Calculated properties

monoclinic CaGa2I4 [C2/m, #12] / r2SCAN meta-GGA / electronic permittivity by r2SCAN: 5.94
cubic PbPdTe [P2_13, #198] / PBEsol with the coupling to phonons / Sommerfeld coefficient γ: 2.87 mJ/(mol K²)
GePSe [C2] / r²SCAN+rVV10 / electron effective mass: 0.86 electron masses
rhombohedral LiInSe2 [R-3m, #166] / r²SCAN+rVV10 (remark: without LO-TO splitting) / highest zone-center phonon: 275 cm⁻¹
cubic Cs2TlBiCl6 [Fm-3m, #225] / DD-RSH-CAM with spin-orbit coupling / computed band gap: 2.0 eV
cubic SrAu2Hg [Fm-3m, #225] / r2SCAN meta-GGA / density: 11.82 g/cm³ / states at Fermi level: 0.25 per eV per atom
cubic Li2RhIn [F-43m, #216] / PBEsol, harmonic / lowest optical phonon at Γ (negative if imaginary) by PBEsol: 165 cm⁻¹ / highest phonon at Γ without the LO shift by PBEsol: 393 cm⁻¹ / lowest phonon among the waves that double the cell (negative if imaginary) by PBEsol: 55 cm⁻¹ / most imaginary phonon (negative, or 0 if there is none) by PBEsol: 0 cm⁻¹ / top of the phonon spectrum by PBEsol: 401 cm⁻¹ / mean phonon frequency by PBEsol: 229 cm⁻¹
triclinic Ga4P4Se3S13 [P1, #1] / DD-RSH-CAM with spin-orbit coupling / computed band gap: 3.8 eV
hexagonal CsLi(NH2)2 [P6_222, #180] / r²SCAN+rVV10 / volume: 12 Å³ per atom
monoclinic CsPbAsO4 [C2, #5] / r2SCAN meta-GGA (remark: without LO-TO splitting) / highest zone-center phonon: 814 cm⁻¹
monoclinic Hf3Te4 [C2/m, #12], element: Te / a learned potential, harmonic, on a structure that the potential relaxed and DFT didn't / lowest optical phonon at Γ (negative if imaginary) by a learned potential: 67 cm⁻¹ / highest phonon at Γ without the LO shift by a learned potential: 194 cm⁻¹ / lowest phonon among the waves that double the cell (negative if imaginary) by a learned potential: 34 cm⁻¹ / most imaginary phonon (negative, or 0 if there is none) by a learned potential: 0 cm⁻¹ / top of the phonon spectrum by a learned potential: 198 cm⁻¹ / mean phonon frequency by a learned potential: 119 cm⁻¹
rhombohedral InPaO4 [R-3m, #166] / r2SCAN meta-GGA / volume: 13 Å³ per atom
orthorhombic GdRuAl [Cmcm, #63] / r2SCAN meta-GGA / formation energy: -0.5 eV per atom
rhombohedral Rh3InGeSe2 [R-3m, #166] / r2SCAN meta-GGA / formation energy: -0.4 eV per atom
triclinic Na2Te4O9 [P-1, #2] / AMSET (r²SCAN's bands fitted to HSE06's, with spin-orbit coupling) / Seebeck coefficient with 10¹⁹ holes per cm³ at 300 K by AMSET: 428 μV/K / rate at which polar phonons scatter holes in the pure crystal at 300 K: 224.3 per ps / share of polar phonons in the pure crystal's scattering of holes at 300 K: 70 %
rhombohedral La3AcO4F4 [R3m, #160] / r2SCAN meta-GGA / density: 6.61 g/cm³ / energy above competing phases: 6 meV/atom / cohesive energy: 6.66 eV/atom
orthorhombic In(CN2)F [Pmmm, #47] / HSE06 hybrid DFT / computed least direct gap: 2.42 eV / density: 3.83 g/cm³ / energy above competing phases: 78 meV/atom
trigonal La2IrI2 [P-3m1, #164] / r²SCAN+rVV10 / volume: 35 Å³ per atom
Li3Sc(BO3)2 [P21/c] / r²SCAN, of the electrons alone, at long wavelengths / refractive index: 1.715 / birefringence: 0.069
tetragonal ScCuAs2 [P4/nmm, #129] / DFT (PBEsol) / magnetic moment: 0.0 μB per atom
orthorhombic ScAlGe [Cmcm, #63] / r2SCAN meta-GGA / volume: 18 Å³ per atom
tetragonal CdAl2Te4 [I-42m, #121] / DD-r²SCANH with spin-orbit coupling / computed band gap: 2.2 eV
monoclinic Li2PbO3 [C2/m, #12] / HSE06 hybrid DFT / computed band gap: 3.0 eV
tetragonal HfGeSe [P4/nmm, #129] / isotropic Eliashberg theory in PBEsol / superconducting temperature by isotropic Eliashberg theory: 0.0 K
cubic Cs2YInCl6 [Fm-3m, #225] / HSE06 hybrid DFT / computed band gap: 4.0 eV
NaInTi2O2 [P-6m2] / r2SCAN meta-GGA / density: 5.39 g/cm³ / energy above competing phases: 135 meV/atom / states at Fermi level: 0.65 per eV per atom
Ag3HgAsO4 [P1] / HSE06 hybrid DFT / computed band gap: 1.9 eV
trigonal ZrCl [P-3m1, #164] / r2SCAN meta-GGA / share of sunlight that a flat surface absorbs: 58 % / plasmonic quality −ε1/ε2 at 633 nm: 0.00 / reflectance at 633 nm: 42 % / transmittance of daylight through a film 10 nm thick: 34 %
hexagonal CsRbPt [P6_3/mmc, #194] / r²SCAN+rVV10 / magnetic moment: 0.0 μB per atom
I-Cu2WS4 [I-42m] / HSE06+D3 / volume: 20 Å³ per atom
Ag2ZnTeI2 [P3m1] / DD-RSH-CAM with spin-orbit coupling / computed band gap: 2.6 eV
rhombohedral KIO3 [R3m] / r²SCAN+rVV10 / computed least direct gap: 2.76 eV; vs experiment: KIO3 (P1): optical gap 4.02 eV (single crystal, 298 K, optical absorption edge)